Calculated properties

cobalt monogermanide (Pnma), (001) surface, 12.1 Å slab; r²SCAN; surface energy: 2.0 J/m²
HgZn4S2Te3 (Cm), neutral S vacancy (next to 4 Zn), 30-atom cell, from the pure elements; PET-MAD-S 1.6+D3(BJ) (machine-learned potential); formation energy: 4.1 eV
SrNiCuGa (R3m), zinc on the copper site (ZnCu), on 1 of 8 sublattice sites; r²SCAN (remark: doubtful); substitution energy: -0.2 eV
CaMg2Pd9 (P4/mmm), indium on the magnesium site (InMg), on 1 of 4 sublattice sites; r²SCAN; density of states within about 0.4 eV of the Fermi level: 0.772 states/eV per atom
Sc3Ni8In (P3m1), neutral scandium vacancy (VSc) (next to 12 Ni and 4 Sc), cell size N_atoms = 36; r2SCAN+rVV10; density of states within about 0.4 eV of the Fermi level: 0.887 states/eV per atom
Au2Ag (I4/mmm), neutral silver vacancy (VAg), in the silver-rich limit, using a cell of 27 atoms; SevenNet-l3i5 (machine-learned potential); formation energy: 0.7 eV
CeAl2Ge2 (P-3m1); DFT-LDA; magnetic moment: 0.2 μB per atom
LaAu2GaSi (P4/nmm), (100) surface, 6.5 Å slab; r2SCAN+D3(BJ) (remark: doubtful); density of states within about 0.2 eV of the Fermi level: 0.415 states/eV per atom
Nb6SnSe8 (P-3), sulfur on the selenium site (SSe) (6-fold site), on 1 of 16 sublattice sites; BEEF-vdW (remark: doubtful: the average over energy may be far from the value at the Fermi level itself, and can even change the other way); density of states within about 0.4 eV of the Fermi level: 0.380 states/eV per atom
Ti2TaGe (P4/mmm); HSE12+SOC; density of states within about 0.2 eV of the Fermi level: 0.478 states/eV per atom; mean Fermi velocity: 4.208 10⁵ m/s
SrNbO3 (R-3c), neutral Sr vacancy, 40-atom cell; MS-B86bl (remark: doubtful); density of states within about 0.4 eV of the Fermi level: 0.237 states/eV per atom
CaZn3Ga (I4mm), (100) surface, 8.3 Å slab; GGA-PBEsol; density of states within about 0.2 eV of the Fermi level: 0.391 states/eV per atom
1T-stannic sulfide, bismuth on the tin site (BiSn), on 1 of 9 sublattice sites; DFT-LDA (remark: doubtful: it includes the strain energy of another functional's geometry); substitution energy: 1.3 eV
Ti3Nb2W2N7 (P3m1), tantalum on the niobium site (TaNb) (site 1 of 2), dopant: Ta, 25%; r2SCAN+SOC; density of states within about 0.4 eV of the Fermi level: 0.352 states/eV per atom
Ba2TaO4 (I4/mmm), (001) surface, 6.6 Å slab; r²SCAN; density of states within about 0.2 eV of the Fermi level: 0.305 states/eV per atom
YAuBi2 (C2/m), neutral yttrium vacancy (VY), 32-atom supercell, referenced to the pure elements; PET-MAD-S 1.6 (machine-learned potential); formation energy: 2.2 eV
Ti2Pd2GaBi (I-42d), (110) surface, 8.6 Å slab; HSE; calculated smallest direct gap: 0.382 eV
Cu2ZnGeTe4 (I-42m), Pb substituting for Cu, 1 in 8; r²SCAN; substitution energy: 1.2 eV
Ga7As4Sb3 (Cm), neutral antimony vacancy (VSb) (site 3 of 3), 28-atom supercell, referenced to the pure elements; GGA-PBEsol; formation energy: 2.6 eV
EuHgSnS4 (Ama2), neutral Sn-on-Hg antisite, 28-atom cell, from the pure elements; HSE (remark: doubtful: it includes the strain energy of another functional's geometry); formation energy: 0.3 eV
Cd5SeTe4 (I-4m2), neutral Cd interstitial, 30-atom cell; HSE; calculated gap between filled and empty levels: 0.000 eV
La2IrRhB2N2 (P-4m2), (001) surface, 7.5 Å slab; MGGAC; work function: 1.7 eV
In2AsPS2 (Pm); HSE; density of states within about 0.4 eV of the Fermi level: 0.063 states/eV per atom
Ta3O7F (Cmmm), sulfur on the oxygen site (SO) (site 3 of 3), dopant: S, 14.3%; TPSSh; calculated widest gap near the Fermi level: 2.380 eV; calculated gap between filled and empty levels: 2.380 eV
zinc diphosphide (Pna21); DFT-LDA; electron effective mass: 0.49 electron masses
Sr3Pd7Si2 (C2/m), neutral Sr interstitial, 36-atom cell, from the pure elements; r²SCAN; formation energy: 4.1 eV
Ca4N2BrI (R-3m), tellurium on the bromine site (TeBr), on 1 of 4 sublattice sites; HSE (remark: doubtful); net spin moment of the cell: 0.000 μB; largest spin moment on one atom: 0.000 μB
Hf6PdAs2 (P31m), yttrium on the hafnium site (YHf) (4-fold site), on 1 of 18 sublattice sites; SOGGA; density of states within about 0.4 eV of the Fermi level: 0.613 states/eV per atom
IrCo2Al, (110) film, about 7 Å thick, with Ag for the outermost Al; GGA-PBEsol; density of states within about 0.2 eV of the Fermi level: 1.318 states/eV per atom; spin polarisation near the Fermi level: -23.71 %; largest spin moment on one atom: 1.257 μB
MnGa12 (Im-3); MACE-MPA-0 (machine-learned potential); bulk modulus: 51 GPa
NbMo2SSe5, sheet; GFN1-xTB (tight binding); density of states within about 0.4 eV of the Fermi level: 0.620 states/eV per atom
GaAl4InP3Sb3 (Pm); GGA-PBEsol; longitudinal speed of sound in a polycrystal: 5.166 km/s; transverse speed of sound in a polycrystal: 2.889 km/s; elastic Debye temperature: 326.5 K; hole mass (harmonic mean over directions): 0.251 m_e